Relaxed structures from a DFT study of an ordered monolayer of the thiol C6H6S (R-SH → RS* + H*, R = phenyl, H* on a surface anion) on bare rutile SnO2(110)

They can include metastable forms, forms that only their symmetry keeps from distorting, and reference structures, such as a clean host or a free molecule. Many lattices were held, and may come from another functional. Learned potentials proposed many of the starting structures, and made any amorphous part.

A slab (12 C, 12 H, 32 O, 2 S and 16 Sn atoms), relaxed in rev-vdW-DF2 with the first 24 atoms held:
74
Lattice="5.2423 3.6658 0 -3.8451 5.4987 0 0 0 36" pbc="T T F"
O 0.697 4.582 1
O 3.318 6.415 1
Sn -0.614 3.666 2.164
Sn 2.007 5.498 2.164
O 0.594 1.937 2.285
O 3.216 3.77 2.285
O -1.823 5.394 2.286
O 0.799 7.226 2.286
Sn 2.619 1.833 2.57
Sn 5.24 3.666 2.57
O 0.697 4.582 3.616
O 3.318 6.415 3.616
O 2.619 1.833 4.556
O 5.24 3.666 4.556
Sn 0.696 4.582 5.634
Sn 3.317 6.415 5.634
O 0.139 2.589 5.745
O 2.76 4.421 5.745
O -1.367 4.743 5.744
O 1.254 6.576 5.744
Sn 1.308 0.917 5.898
Sn 3.93 2.749 5.898
O 2.619 1.833 7.166
O 5.24 3.666 7.166
O 0.694 4.584 7.816
O 3.316 6.415 7.816
Sn 2.618 1.835 9.217
O 0.563 1.981 9.216
Sn -0.617 3.666 9.156
Sn 5.239 3.667 9.217
O 3.184 3.815 9.22
O -1.794 5.353 9.221
Sn 2.004 5.5 9.157
O 0.827 7.186 9.218
O 0.696 4.577 10.532
O 3.31 6.421 10.532
O -0.002 0.011 11.279
O 2.622 1.838 11.279
Sn 1.315 0.926 12.547
Sn 3.936 2.76 12.547
O 0.129 2.568 12.575
O 2.768 4.416 12.614
Sn 0.685 4.59 12.641
O -1.375 4.759 12.612
Sn 3.316 6.409 12.642
O 1.226 6.58 12.572
O 0.02 0.016 13.937
O 2.638 1.856 13.937
H 2.202 2.484 14.587
H -3.385 4.888 14.586
S 0.67 3.879 15.14
S 2.64 6.641 15.138
H 3.85 4.024 15.524
H -1.378 5.908 15.517
C 3.897 4.559 16.466
C 0.225 4.888 16.518
C -0.86 5.774 16.46
C 3.434 5.881 16.519
H 1.707 1.635 17.526
H 0.889 8.395 17.541
C 4.384 3.93 17.608
C -1.287 6.451 17.598
C -1.809 2.887 17.752
H -2.184 3.91 17.817
H 1.685 3.96 17.823
C 0.852 4.661 17.753
C 4.387 4.602 18.836
C -0.658 6.228 18.828
C -1.339 2.243 18.9
C 0.405 5.327 18.898
H 4.761 4.104 19.734
H -1 6.753 19.724
H -1.35 2.782 19.85
H 0.905 5.135 19.851

A slab (12 C, 12 H, 32 O, 2 S and 16 Sn atoms), relaxed in rev-vdW-DF2 with the first 24 atoms held:
74
Lattice="-6.4663 3.6658 0 -5.2423 -3.6658 0 0 0 36" pbc="T T F"
O -7.167 -0.917 1
O -4.546 0.916 1
Sn -5.856 0 2.164
Sn -3.235 1.833 2.164
O -4.648 -1.729 2.285
O -9.686 -0.105 2.286
O -2.027 0.104 2.285
O -7.065 1.728 2.286
Sn -2.623 -1.833 2.57
Sn -0.002 0 2.57
O -7.167 -0.917 3.616
O -4.546 0.916 3.616
O -2.624 -1.833 4.556
O -0.003 0 4.556
Sn -7.167 -0.917 5.634
Sn -4.546 0.916 5.634
O -5.103 -1.077 5.745
O -9.231 -0.756 5.744
O -2.482 0.756 5.745
O -6.61 1.077 5.744
Sn -3.934 -2.749 5.898
Sn -1.313 -0.916 5.898
O -2.623 -1.833 7.166
O -0.002 0 7.166
O -7.187 -0.889 7.812
O -4.566 0.944 7.812
Sn -8.49 -1.817 9.134
Sn -5.868 0.016 9.134
Sn -5.259 -3.645 9.222
Sn -2.638 -1.812 9.222
O -4.69 -1.668 9.192
O -2.069 0.165 9.192
O -9.667 -0.132 9.275
O -7.046 1.701 9.275
O -7.155 -0.936 10.516
O -4.534 0.897 10.516
O -5.317 -3.562 11.3
O -2.696 -1.729 11.3
O -9.263 -0.708 12.53
O -6.642 1.125 12.531
Sn -3.963 -2.706 12.578
Sn -7.186 -0.883 12.595
Sn -1.342 -0.873 12.578
Sn -4.564 0.949 12.596
O -5.132 -1.044 12.746
O -2.511 0.789 12.745
O -5.272 -3.619 13.977
O -2.652 -1.784 13.978
H -8.675 1.229 14.609
H -6.053 3.06 14.608
S -7.879 -0.591 15.128
S -5.257 1.241 15.131
H -5.441 -2.18 15.649
H -2.819 -0.349 15.663
C -5.914 -1.916 16.594
C -7.055 -1.1 16.587
C -3.294 -0.081 16.605
C -4.435 0.736 16.592
H -4.523 -3.034 17.791
C -5.411 -2.394 17.799
H -1.908 -1.196 17.811
C -7.647 -0.728 17.808
C -2.795 -0.555 17.813
H -8.528 -0.081 17.803
C -5.031 1.111 17.811
H -5.913 1.758 17.802
C -6.019 -2.052 19.008
C -7.132 -1.21 19.006
C -3.407 -0.21 19.02
C -4.52 0.632 19.012
H -7.61 -0.929 19.948
H -5.619 -2.432 19.952
H -3.01 -0.587 19.966
H -5.002 0.915 19.951

A slab (12 C, 12 H, 32 O, 2 S and 16 Sn atoms), relaxed in rev-vdW-DF2 with the first 24 atoms held:
74
Lattice="-6.4663 3.6658 0 -5.2423 -3.6658 0 0 0 36" pbc="T T F"
O -7.167 -0.917 1
O -4.546 0.916 1
Sn -5.856 0 2.164
Sn -3.235 1.833 2.164
O -4.648 -1.729 2.285
O -9.686 -0.105 2.286
O -2.027 0.104 2.285
O -7.065 1.728 2.286
Sn -2.623 -1.833 2.57
Sn -0.002 0 2.57
O -7.167 -0.917 3.616
O -4.546 0.916 3.616
O -2.624 -1.833 4.556
O -0.003 0 4.556
Sn -7.167 -0.917 5.634
Sn -4.546 0.916 5.634
O -5.103 -1.077 5.745
O -9.231 -0.756 5.744
O -2.482 0.756 5.745
O -6.61 1.077 5.744
Sn -3.934 -2.749 5.898
Sn -1.313 -0.916 5.898
O -2.623 -1.833 7.166
O -0.002 0 7.166
O -7.173 -0.907 7.772
O -4.558 0.94 7.77
Sn -8.466 -1.813 9.08
Sn -5.876 0.001 9.075
Sn -5.25 -3.653 9.244
O -4.683 -1.668 9.185
O -9.651 -0.14 9.23
O -2.067 0.16 9.189
O -7.042 1.687 9.234
Sn -2.631 -1.82 9.275
O -4.541 0.907 10.376
O -7.153 -0.922 10.51
O -5.285 -3.589 11.292
O -2.651 -1.796 11.373
Sn -4.563 0.956 12.355
Sn -7.162 -0.907 12.64
O -9.266 -0.765 12.581
O -6.576 1.109 12.601
Sn -3.982 -2.735 12.7
O -5.079 -0.981 12.739
Sn -1.296 -0.863 12.681
O -2.566 0.764 12.664
O -5.275 -3.618 13.975
O -9.074 1.839 14.051
H -8.602 1.138 14.603
H -5.218 0.822 14.993
S -7.737 -0.761 15.104
H -6.879 3.313 15.776
C -5.261 0.254 15.928
C -6.367 -0.559 16.203
H -3.39 1.015 16.6
H -10.045 0.232 16.714
C -4.25 0.406 16.868
S -7.515 2.783 16.88
C -6.454 -1.174 17.466
H -7.314 -1.795 17.71
C -10.251 -0.078 17.742
C -4.344 -0.198 18.123
C -6.254 3.027 18.069
C -5.46 -0.978 18.424
H -8.316 0.51 18.454
C -9.284 0.088 18.73
H -3.55 -0.057 18.862
H -5.552 -1.462 19.4
C -6.517 2.66 19.403
H -7.492 2.243 19.67
C -9.538 -0.29 20.05
C -5.542 2.834 20.382
H -8.771 -0.161 20.818
H -5.758 2.543 21.413

A slab (12 C, 12 H, 48 O, 2 S and 24 Sn atoms), relaxed in rev-vdW-DF2 with the first 36 atoms held:
98
Lattice="-9.0874 1.8329 0 1.2239 -7.3316 0 0 0 36" pbc="T T F"
O -0.701 -4.583 1
O -7.167 -0.917 1
O -4.546 0.916 1
Sn -2.011 -5.499 2.164
Sn 0.61 -3.666 2.164
Sn -5.856 0 2.164
O -5.841 -5.604 2.286
O -3.22 -3.771 2.286
O -7.269 -3.562 2.285
O -0.599 -1.938 2.286
O -4.648 -1.729 2.285
O -2.027 0.104 2.285
Sn -5.245 -3.666 2.57
Sn -2.623 -1.833 2.57
Sn -0.002 0 2.57
O -0.701 -4.583 3.616
O -7.167 -0.917 3.616
O -4.546 0.916 3.616
O -5.245 -3.666 4.556
O -2.624 -1.833 4.556
O -0.003 0 4.556
Sn -0.701 -4.582 5.634
Sn -7.167 -0.917 5.634
Sn -4.546 0.916 5.634
O -1.258 -6.576 5.745
O -2.765 -4.422 5.744
O -7.725 -2.91 5.745
O -0.144 -2.589 5.744
O -5.103 -1.077 5.745
O -6.61 1.077 5.744
Sn -6.555 -4.582 5.898
Sn -3.934 -2.749 5.898
Sn -1.313 -0.916 5.898
O -5.245 -3.666 7.166
O -2.623 -1.833 7.166
O -0.002 0 7.166
O -3.337 -6.395 7.748
O -0.684 -4.54 7.786
O -7.213 -0.913 7.785
Sn -1.999 -5.473 9.048
O -4.686 -1.668 9.13
Sn -5.886 -0.005 9.06
O -5.818 -5.641 9.207
O -3.19 -3.805 9.198
Sn 0.605 -3.654 9.189
Sn -5.255 -3.648 9.238
O -7.313 -3.505 9.16
O -2.062 0.16 9.176
Sn 1.216 -7.313 9.262
O -0.577 -1.967 9.263
Sn -2.639 -1.82 9.253
O -4.521 0.892 10.345
O -0.72 -4.615 10.502
O -7.134 -0.915 10.506
O 1.176 -7.213 11.335
O -5.294 -3.57 11.261
O -2.696 -1.79 11.321
Sn -3.352 -6.383 12.334
O -2.829 -4.444 12.505
O -0.16 -2.542 12.506
O -6.597 1.135 12.462
Sn -0.744 -4.554 12.618
O -5.077 -0.983 12.639
Sn -7.175 -0.881 12.65
Sn -1.338 -0.887 12.595
O -1.341 -6.573 12.721
Sn -6.535 -4.496 12.668
O -7.766 -2.857 12.654
Sn -3.997 -2.739 12.674
O 1.203 -7.316 13.993
O -5.251 -3.634 13.952
O -2.607 -1.84 13.992
H -2.112 -2.556 14.527
H -8.573 1.188 14.55
S -0.894 -4.12 15.087
S -6.955 -0.069 15.056
H -0.427 -6.891 15.718
H -6.125 -2.823 15.679
C -1.9 -5.326 15.912
C -1.386 -6.609 16.156
H -3.543 -3.954 16.275
C -7.339 -1.174 16.386
C -3.123 -4.941 16.485
C -6.783 -2.456 16.473
C -3.308 -0.162 16.977
H -2.907 -1.164 17.153
C -3.796 -5.826 17.328
H -8.621 0.297 17.325
C -8.182 -0.702 17.403
H -6.699 -4.284 17.607
C -7.11 -3.272 17.557
C -4.504 0.232 17.581
H -4.741 -5.521 17.784
H -5.047 -0.459 18.229
C -8.484 -1.52 18.493
C -7.959 -2.813 18.567
H -0.061 -2.983 19.277
H 0.871 -5.293 19.408

A slab (12 C, 12 H, 48 O, 2 S and 24 Sn atoms), relaxed in rev-vdW-DF2 with the first 36 atoms held:
98
Lattice="7.8635 5.4987 0 -3.8451 5.4987 0 0 0 36" pbc="T T F"
O 0.697 4.582 1
O 3.318 6.415 1
O 5.939 8.248 1
Sn -0.614 3.666 2.164
Sn 2.007 5.498 2.164
Sn 4.628 7.331 2.164
O 0.594 1.937 2.285
O 3.216 3.77 2.285
O -1.823 5.394 2.286
O 5.837 5.603 2.285
O 0.799 7.226 2.286
O 3.42 9.059 2.286
Sn 2.619 1.833 2.57
Sn 5.24 3.666 2.57
Sn 7.861 5.499 2.57
O 0.697 4.582 3.616
O 3.318 6.415 3.616
O 5.939 8.248 3.616
O 2.619 1.833 4.556
O 5.24 3.666 4.556
O 7.861 5.499 4.556
Sn 0.696 4.582 5.634
Sn 3.317 6.415 5.634
Sn 5.939 8.248 5.634
O 0.139 2.589 5.745
O 2.76 4.421 5.745
O -1.367 4.743 5.744
O 5.381 6.254 5.745
O 1.254 6.576 5.744
O 3.875 8.409 5.744
Sn 1.308 0.917 5.898
Sn 3.929 2.749 5.898
Sn 6.551 4.582 5.898
O 2.619 1.833 7.166
O 5.24 3.666 7.166
O 7.861 5.499 7.166
O 0.683 4.605 7.748
O 3.333 6.458 7.786
O 5.891 8.246 7.787
O 0.546 1.989 9.124
Sn -0.641 3.661 9.053
O 3.182 3.831 9.127
Sn 2.023 5.522 9.063
Sn 2.605 1.85 9.236
O -1.798 5.352 9.205
O 5.802 5.654 9.212
O 0.826 7.188 9.206
Sn 4.62 7.34 9.185
Sn -0.007 0.018 9.262
Sn 5.224 3.674 9.263
O 3.442 9.03 9.27
O 0.72 4.539 10.348
O -1.888 2.743 10.505
O 3.314 6.385 10.504
O -0.017 0.113 11.337
O 2.537 1.93 11.258
O 5.142 3.716 11.332
Sn 0.69 4.599 12.341
O 1.199 6.562 12.445
O -1.323 4.796 12.478
O 3.842 8.442 12.496
Sn -1.938 2.803 12.622
O 2.696 4.441 12.635
Sn 6.522 4.617 12.579
Sn 3.283 6.442 12.641
Sn 1.344 0.982 12.691
O 0.137 2.67 12.723
Sn 3.847 2.733 12.679
O 5.349 6.283 12.705
O 7.835 5.51 13.993
O -1.2 7.296 13.977
O 1.404 9.153 13.98
H 1.836 8.417 14.536
H 4.486 10.295 14.532
S 2.442 6.49 15.057
S 5.551 8.635 15.088
H 0.333 1.981 15.457
H 4.887 4.979 15.656
C -0.855 3.73 15.903
C 0.291 2.925 16
C 3.607 6.55 16.391
H -1.802 5.578 16.526
C 4.712 5.694 16.459
C -0.921 4.938 16.617
H 2.256 2.704 16.845
C 1.354 3.321 16.81
C 3.366 7.465 17.427
H 2.494 8.123 17.378
H 6.494 5.161 17.545
C 0.131 5.303 17.457
C 5.606 5.8 17.524
C 1.267 4.495 17.561
H 0.068 6.235 18.024
H 2.095 4.796 18.206
C 5.385 6.727 18.546
C 4.253 7.546 18.501
H 4.065 8.266 19.301
H 6.094 6.816 19.371

A slab (12 C, 12 H, 48 O, 2 S and 24 Sn atoms), relaxed in rev-vdW-DF2 with the first 36 atoms held:
98
Lattice="-9.0874 1.8329 0 1.2239 -7.3316 0 0 0 36" pbc="T T F"
O -0.701 -4.583 1
O -7.167 -0.917 1
O -4.546 0.916 1
Sn -2.011 -5.499 2.164
Sn 0.61 -3.666 2.164
Sn -5.856 0 2.164
O -5.841 -5.604 2.286
O -3.22 -3.771 2.286
O -7.269 -3.562 2.285
O -0.599 -1.938 2.286
O -4.648 -1.729 2.285
O -2.027 0.104 2.285
Sn -5.245 -3.666 2.57
Sn -2.623 -1.833 2.57
Sn -0.002 0 2.57
O -0.701 -4.583 3.616
O -7.167 -0.917 3.616
O -4.546 0.916 3.616
O -5.245 -3.666 4.556
O -2.624 -1.833 4.556
O -0.003 0 4.556
Sn -0.701 -4.582 5.634
Sn -7.167 -0.917 5.634
Sn -4.546 0.916 5.634
O -1.258 -6.576 5.745
O -2.765 -4.422 5.744
O -7.725 -2.91 5.745
O -0.144 -2.589 5.744
O -5.103 -1.077 5.745
O -6.61 1.077 5.744
Sn -6.555 -4.582 5.898
Sn -3.934 -2.749 5.898
Sn -1.313 -0.916 5.898
O -5.245 -3.666 7.166
O -2.623 -1.833 7.166
O -0.002 0 7.166
O -0.708 -4.561 7.746
O -7.151 -0.879 7.783
O -4.596 0.92 7.785
Sn -2.037 -5.501 9.045
Sn -8.46 -1.81 9.058
O -2.067 0.165 9.123
O -3.192 -3.808 9.201
O -7.303 -3.511 9.179
O -0.571 -1.976 9.195
Sn -2.633 -1.815 9.243
O -4.69 -1.673 9.16
Sn -5.866 0.007 9.189
Sn 1.205 -7.323 9.254
O -5.82 -5.636 9.262
Sn -5.248 -3.65 9.259
O -0.683 -4.612 10.345
O -3.277 -6.414 10.499
O -7.183 -0.951 10.5
O 1.119 -7.286 11.321
O -5.255 -3.582 11.323
O -2.676 -1.722 11.272
Sn -0.714 -4.543 12.334
O -2.726 -4.359 12.504
O -0.193 -2.594 12.485
O -6.641 1.1 12.474
Sn -3.324 -6.375 12.613
Sn -6.578 -4.567 12.567
O -7.788 -2.916 12.639
O -5.153 -1.046 12.637
Sn -7.193 -0.896 12.645
O -1.23 -6.462 12.739
Sn -3.909 -2.672 12.676
Sn -1.384 -0.903 12.701
O -7.834 -5.495 13.995
O -5.259 -3.688 13.969
O -2.644 -1.8 13.974
H -4.764 -4.412 14.495
H -8.619 1.118 14.561
S -3.746 -6.11 15.062
S -8.011 -0.839 15.073
C -2.283 -5.59 15.918
H -6.004 -2.791 15.92
H -2.657 -0.246 15.935
H -2.873 -3.502 16.034
C -1.335 -6.552 16.304
C -2.166 -4.265 16.369
C -6.886 -0.895 16.442
C -6.031 -1.983 16.651
C -0.298 -6.188 17.162
C -1.135 -3.922 17.245
H -7.602 0.992 17.222
C -6.94 0.138 17.39
H 0.439 -6.938 17.464
H -1.053 -2.892 17.601
C -0.206 -4.882 17.652
C -5.21 -2.017 17.78
H -4.531 -2.862 17.927
H 0.603 -4.605 18.332
C -6.129 0.089 18.524
C -5.253 -0.982 18.718
H -6.172 0.903 19.252
H -4.607 -1.009 19.597

A slab (6 C, 6 H, 32 O, 1 S and 16 Sn atoms), relaxed in rev-vdW-DF2 with the first 24 atoms held:
61
Lattice="-6.4663 3.6658 0 -5.2423 -3.6658 0 0 0 36" pbc="T T F"
O -7.167 -0.917 1
O -4.546 0.916 1
Sn -5.856 0 2.164
Sn -3.235 1.833 2.164
O -4.648 -1.729 2.285
O -9.686 -0.105 2.286
O -2.027 0.104 2.285
O -7.065 1.728 2.286
Sn -2.623 -1.833 2.57
Sn -0.002 0 2.57
O -7.167 -0.917 3.616
O -4.546 0.916 3.616
O -2.624 -1.833 4.556
O -0.003 0 4.556
Sn -7.167 -0.917 5.634
Sn -4.546 0.916 5.634
O -5.103 -1.077 5.745
O -9.231 -0.756 5.744
O -2.482 0.756 5.745
O -6.61 1.077 5.744
Sn -3.934 -2.749 5.898
Sn -1.313 -0.916 5.898
O -2.623 -1.833 7.166
O -0.002 0 7.166
O -7.172 -0.908 7.765
O -4.561 0.94 7.762
Sn -8.468 -1.814 9.077
Sn -5.877 0.001 9.075
Sn -5.252 -3.653 9.245
O -4.684 -1.668 9.167
O -9.651 -0.14 9.214
O -2.069 0.159 9.17
O -7.044 1.686 9.213
Sn -2.633 -1.82 9.281
O -4.541 0.909 10.37
O -7.155 -0.927 10.497
O -5.291 -3.59 11.279
O -2.652 -1.797 11.363
Sn -4.572 0.958 12.357
Sn -7.163 -0.909 12.635
O -9.267 -0.772 12.588
O -6.581 1.111 12.556
Sn -3.986 -2.743 12.694
O -5.072 -0.98 12.708
Sn -1.3 -0.862 12.69
O -2.576 0.762 12.661
O -5.284 -3.61 13.96
O -9.059 1.8 14.032
H -8.575 1.085 14.562
S -7.542 -0.704 15.114
H -5.2 -2.18 15.879
C -6.023 -0.183 15.861
H -6.579 1.916 15.957
C -5.055 -1.144 16.198
C -5.841 1.16 16.235
C -3.922 -0.762 16.914
C -4.709 1.525 16.963
H -3.165 -1.509 17.166
C -3.748 0.568 17.305
H -4.574 2.568 17.259
H -2.858 0.864 17.864

A slab (6 C, 6 H, 32 O, 1 S and 16 Sn atoms), relaxed in rev-vdW-DF2 with the first 24 atoms held:
61
Lattice="5.2423 3.6658 0 -3.8451 5.4987 0 0 0 36" pbc="T T F"
O 0.697 4.582 1
O 3.318 6.415 1
Sn -0.614 3.666 2.164
Sn 2.007 5.498 2.164
O 0.594 1.937 2.285
O 3.216 3.77 2.285
O -1.823 5.394 2.286
O 0.799 7.226 2.286
Sn 2.619 1.833 2.57
Sn 5.24 3.666 2.57
O 0.697 4.582 3.616
O 3.318 6.415 3.616
O 2.619 1.833 4.556
O 5.24 3.666 4.556
Sn 0.696 4.582 5.634
Sn 3.317 6.415 5.634
O 0.139 2.589 5.745
O 2.76 4.421 5.745
O -1.367 4.743 5.744
O 1.254 6.576 5.744
Sn 1.308 0.917 5.898
Sn 3.93 2.749 5.898
O 2.619 1.833 7.166
O 5.24 3.666 7.166
O 0.705 4.567 7.764
O 3.329 6.397 7.761
Sn -0.625 3.647 9.075
Sn 2.025 5.502 9.074
O 0.561 1.975 9.22
O 3.189 3.814 9.22
O -1.795 5.332 9.167
O 0.846 7.179 9.163
Sn -1.216 7.317 9.24
Sn 1.4 9.155 9.29
O 0.676 4.61 10.373
O 3.309 6.424 10.485
O -1.174 7.254 11.269
O 1.425 9.111 11.384
Sn 0.697 4.58 12.365
O 0.181 2.621 12.521
Sn -1.901 2.721 12.611
O 2.713 4.392 12.558
O -1.314 4.716 12.7
Sn -2.483 6.428 12.689
O 1.258 6.514 12.678
Sn 0.049 8.191 12.702
O 2.597 1.847 13.976
O 5.226 3.68 14.032
H 4.715 4.376 14.567
S 3.434 5.977 15.105
C -0.735 3.517 15.835
H -2.249 5.054 15.838
H 0.981 2.191 15.955
C -1.236 4.791 16.15
C 0.57 3.166 16.222
C -0.443 5.698 16.849
C 1.348 4.075 16.938
H -0.833 6.692 17.075
H 2.362 3.799 17.234
C 0.844 5.34 17.255
H 1.464 6.052 17.805

A slab (6 C, 6 H, 32 O, 1 S and 16 Sn atoms), relaxed in rev-vdW-DF2 with the first 24 atoms held:
61
Lattice="5.2423 3.6658 0 -3.8451 5.4987 0 0 0 36" pbc="T T F"
O 0.697 4.582 1
O 3.318 6.415 1
Sn -0.614 3.666 2.164
Sn 2.007 5.498 2.164
O 0.594 1.937 2.285
O 3.216 3.77 2.285
O -1.823 5.394 2.286
O 0.799 7.226 2.286
Sn 2.619 1.833 2.57
Sn 5.24 3.666 2.57
O 0.697 4.582 3.616
O 3.318 6.415 3.616
O 2.619 1.833 4.556
O 5.24 3.666 4.556
Sn 0.696 4.582 5.634
Sn 3.317 6.415 5.634
O 0.139 2.589 5.745
O 2.76 4.421 5.745
O -1.367 4.743 5.744
O 1.254 6.576 5.744
Sn 1.308 0.917 5.898
Sn 3.93 2.749 5.898
O 2.619 1.833 7.166
O 5.24 3.666 7.166
O 0.704 4.57 7.767
O 3.327 6.401 7.771
Sn -0.626 3.647 9.089
Sn 2.027 5.504 9.086
O 0.57 1.981 9.21
O 3.181 3.808 9.216
O -1.784 5.341 9.173
O 0.832 7.172 9.172
Sn 1.4 9.156 9.246
Sn -1.22 7.319 9.271
O 0.682 4.605 10.373
O 3.31 6.421 10.519
O 1.428 9.112 11.274
O -1.197 7.275 11.36
Sn 0.715 4.557 12.356
O 0.198 2.611 12.539
O 2.718 4.377 12.61
Sn -1.899 2.721 12.703
O -1.281 4.731 12.715
Sn -2.56 6.364 12.687
O 1.236 6.486 12.699
Sn 0.128 8.233 12.668
O 1.397 9.125 13.928
O 2.562 1.903 14.027
H -0.971 6.951 14.846
S 3.516 6.072 15.181
H 0.771 3.807 15.62
C -1.376 4.011 15.852
C -0.045 4.447 15.976
H 1.797 8.18 16.217
C -2.41 4.825 16.345
C 0.24 5.674 16.58
H 1.28 5.991 16.661
C -2.123 6.051 16.945
C -0.796 6.482 17.065
H 0.902 1.183 17.297
H -0.569 7.44 17.538
